According to r²SCAN, the Σ55 (9-52)[11-2] symmetric tilt grain boundary in fcc Ir has a shortest Ir–Ir interatomic distance of 2.48 Å.